Computed values

harmonic transition-state theory on r2SCAN+rVV10//rev-vdW-DF2 predicts that the reaction CH3OH* → CH3* + OH* on Mo(111) (remark: the same calculation in rev-vdW-DF2 missed its lab check on barriers) has a log10 of the forward rate coefficient in s⁻¹ at 200 °C of 2.7, a log10 of the forward rate coefficient in s⁻¹ at 300 °C of 4.4, a log10 of the forward rate coefficient in s⁻¹ at 400 °C of 5.5, a lg(k_rev/s⁻¹) at 300 °C, site-normalised, unit coverages of -11.4 and a log10 of the reactive sticking coefficient at 300 °C of -2.9.
harmonic transition-state theory on RPBE//rev-vdW-DF2 gives the reaction HI* + Cl* → HCl* + I* on Ru(0001) precovered with 7.9 Cl per nm² (1.02 nm² cell) (remark: an adsorbed state may be short-lived; the barrier may be too high, as the path starts above the reactants' lowest state) a log₁₀(k1/s⁻¹), forward step, per site with θ = 1 for each adsorbed reactant, T = 200 °C of -6.7, a log₁₀(k1/s⁻¹), forward step, per site with θ = 1 for each adsorbed reactant, T = 300 °C of -3.6 and a log₁₀(k1/s⁻¹), forward step, per site with θ = 1 for each adsorbed reactant, T = 400 °C of -1.4.
harmonic transition-state theory on r2SCAN+rVV10//rev-vdW-DF2 gives AlBr2I* dissociation to AlBr2* + I* on the Al3Sc(111) surface exposing both Al and Sc (remark: the same calculation in rev-vdW-DF2 missed its lab check on barriers; the saddle has no imaginary mode on a rigid slab) a log10 of the forward rate coefficient in s⁻¹ at 200 °C of 11.2, a log10 of the forward rate coefficient in s⁻¹ at 300 °C of 11.4, a log10 of the forward rate coefficient in s⁻¹ at 400 °C of 11.5, a lg(k_rev/s⁻¹) at 300 °C, site-normalised, unit coverages of 9.8 and a log10 of the reactive sticking coefficient at 300 °C of 0.0.
harmonic transition-state theory on RPBE//rev-vdW-DF2 gives F–H bond cleavage in adsorbed HF on Rh(111), leaving F* and H* a log10 of the forward rate coefficient in s⁻¹ at 200 °C of 4.5, a log10 of the forward rate coefficient in s⁻¹ at 300 °C of 5.8, a log10 of the forward rate coefficient in s⁻¹ at 400 °C of 6.7, a lg(k_rev/s⁻¹) at 300 °C, site-normalised, unit coverages of 8.2 and a log10 of the reactive sticking coefficient at 300 °C of -7.3.
harmonic transition-state theory on rev-vdW-DF2 gives the elementary step *BN → *B + *N on the Si-terminated tetragonal MoSi2(112) surface (remark: this method missed its lab check on barriers; the surface itself rearranges) a log10 of the forward rate coefficient in s⁻¹ at 200 °C of -1.1, a log10 of the forward rate coefficient in s⁻¹ at 300 °C of 1.4 and a log10 of the forward rate coefficient in s⁻¹ at 400 °C of 3.1.
harmonic transition-state theory on optB88-vdW//rev-vdW-DF2 predicts that decomposition of adsorbed Ir(CH2CHCH2)2 to adsorbed Ir(CH2CHCH2) and adsorbed CH2CHCH2 on the Ir(211) surface (remark: the same calculation in rev-vdW-DF2 missed its lab check on barriers) has a log10 of the forward rate coefficient in s⁻¹ at 200 °C of 9.7, a log10 of the forward rate coefficient in s⁻¹ at 300 °C of 10.2, a log10 of the forward rate coefficient in s⁻¹ at 400 °C of 10.6 and a lg(k_rev/s⁻¹) at 300 °C, site-normalised, unit coverages of 4.0.
harmonic transition-state theory on r2SCAN+rVV10//rev-vdW-DF2 predicts that the RuF2* → RuF* + F* step on ruthenium/silicon-terminated CsCl-type RuSi(110) (remark: the same calculation in rev-vdW-DF2 missed its lab check on barriers) has a log10 of the forward rate coefficient in s⁻¹ at 200 °C of 7.5, a log10 of the forward rate coefficient in s⁻¹ at 300 °C of 8.6, a log10 of the forward rate coefficient in s⁻¹ at 400 °C of 9.3 and a lg(k_rev/s⁻¹) at 300 °C, site-normalised, unit coverages of 2.4.
harmonic transition-state theory on rev-vdW-DF2 gives the reaction Al(C2H5)2(EtCp)* → Al(C2H5)(EtCp)* + C2H5* on Al-terminated RuAl(100) (remark: this method missed its lab check on barriers) a log10 of the forward rate coefficient in s⁻¹ at 200 °C of 5.3, a log10 of the forward rate coefficient in s⁻¹ at 300 °C of 6.8, a log10 of the forward rate coefficient in s⁻¹ at 400 °C of 7.8, a lg(k_rev/s⁻¹) at 300 °C, site-normalised, unit coverages of 6.4 and a log10 of the reactive sticking coefficient at 300 °C of 0.0.
harmonic transition-state theory on optB88-vdW//rev-vdW-DF2 predicts that the reaction Mo(N(CH3)2)2(NH)* → Mo(HN(CH3)2)(N(CH3)2)N* on Mo/N-terminated β-Mo2N(001) (remark: the same calculation in rev-vdW-DF2 missed its lab check on barriers) has a log10 of the forward rate coefficient in s⁻¹ at 200 °C of -0.5, a log10 of the forward rate coefficient in s⁻¹ at 300 °C of 2.2, a log10 of the forward rate coefficient in s⁻¹ at 400 °C of 4.1 and a 300 °C reverse rate constant, log10(k/s⁻¹) of 5.2.
harmonic transition-state theory on RPBE//rev-vdW-DF2 gives CH2CHN* dissociation to CHCHN* + H* on the NiAl(110) surface exposing both Al and Ni a log10 of the forward rate coefficient in s⁻¹ at 200 °C of 5.3, a log10 of the forward rate coefficient in s⁻¹ at 300 °C of 6.7, a log10 of the forward rate coefficient in s⁻¹ at 400 °C of 7.6 and a lg(k_rev/s⁻¹) at 300 °C, site-normalised, unit coverages of 8.3.
harmonic transition-state theory on optB88-vdW//rev-vdW-DF2 predicts that SiF2CH3* dissociation to SiFCH3* + F* on the CoSi(100) surface exposing both Co and Si (remark: the same calculation in rev-vdW-DF2 missed its lab check on barriers; no saddle was found on the path) has a log10 of the forward rate coefficient in s⁻¹ at 200 °C of 8.3, a log10 of the forward rate coefficient in s⁻¹ at 300 °C of 9.4 and a log10 of the forward rate coefficient in s⁻¹ at 400 °C of 10.1.
harmonic transition-state theory on r2SCAN+rVV10//rev-vdW-DF2 predicts that the reaction SiH3SiHSiH3* → SiH3SiH* + SiH3* on Si-terminated CoSi2(111) (remark: the same calculation in rev-vdW-DF2 missed its lab check on barriers; a bond is so stretched that an adsorbate may be little more than its pieces; the saddle has no imaginary mode on a rigid slab) has a log10 of the forward rate coefficient in s⁻¹ at 200 °C of 10.9, a log10 of the forward rate coefficient in s⁻¹ at 300 °C of 11.2 and a log10 of the forward rate coefficient in s⁻¹ at 400 °C of 11.4.
harmonic transition-state theory on optB88-vdW//rev-vdW-DF2 gives AlClF2* → AlF2* + Cl* on the Al-terminated Al3Ta(110) surface (remark: the same calculation in rev-vdW-DF2 missed its lab check on barriers) a log10 of the forward rate coefficient in s⁻¹ at 200 °C of 5.0, a log10 of the forward rate coefficient in s⁻¹ at 300 °C of 6.4, a log10 of the forward rate coefficient in s⁻¹ at 400 °C of 7.4, a lg(k_rev/s⁻¹) at 300 °C, site-normalised, unit coverages of 12.0 and a log10 of the reactive sticking coefficient at 300 °C of 0.0.
harmonic transition-state theory on r2SCAN+rVV10//rev-vdW-DF2 predicts that scission of surface-bound CH2CCH into surface-bound CH2C and CH on the N/Ti termination of TiN(100) (remark: the same calculation in rev-vdW-DF2 missed its lab check on barriers) has a log10 of the forward rate coefficient in s⁻¹ at 200 °C of -10.5, a log10 of the forward rate coefficient in s⁻¹ at 300 °C of -6.7, a log10 of the forward rate coefficient in s⁻¹ at 400 °C of -4.0 and a lg(k_rev/s⁻¹) at 300 °C, site-normalised, unit coverages of 8.6.
harmonic transition-state theory on rev-vdW-DF2 gives the reaction cyclo[C(CH2CH3)(SiCl)CHCHCHCH]* → cyclo[C(CH2CH3)(Si)CHCHCHCH]* + Cl* on Si-terminated IrSi(011) (axes b < a < c) (remark: this method missed its lab check on barriers; the saddle has no imaginary mode on a rigid slab) a log10 of the forward rate coefficient in s⁻¹ at 200 °C of 10.0, a log10 of the forward rate coefficient in s⁻¹ at 300 °C of 10.5, a log10 of the forward rate coefficient in s⁻¹ at 400 °C of 10.8 and a lg(k_rev/s⁻¹) at 300 °C, site-normalised, unit coverages of 10.4.
harmonic transition-state theory on optB88-vdW//rev-vdW-DF2 gives the reaction Ti(CH3CH(CH3)O)(CH3C(CH3)O)* → Ti(CH3CH(CH3)O)* + CH3C(CH3)O* on Si/Ti-terminated C54-TiSi2(131) (axes a < b < c) (remark: the same calculation in rev-vdW-DF2 missed its lab check on barriers; the saddle has no imaginary mode on a rigid slab; the barrier may be too low, as DFT didn't follow the whole path) a log10 of the forward rate coefficient in s⁻¹ at 200 °C of -5.9, a log10 of the forward rate coefficient in s⁻¹ at 300 °C of -2.4, a log10 of the forward rate coefficient in s⁻¹ at 400 °C of 0.0 and a lg(k_rev/s⁻¹) at 300 °C, site-normalised, unit coverages of 7.0.
harmonic transition-state theory on rev-vdW-DF2 gives the surface reaction cyclo[CCCHCHCH](ads) → CHCHCHCC(ads) on PtSi(011) with Si termination (b < a < c setting) (remark: this method missed its lab check on barriers) a log10 of the forward rate coefficient in s⁻¹ at 200 °C of -12.6, a log10 of the forward rate coefficient in s⁻¹ at 300 °C of -8.1 and a log10 of the forward rate coefficient in s⁻¹ at 400 °C of -5.0.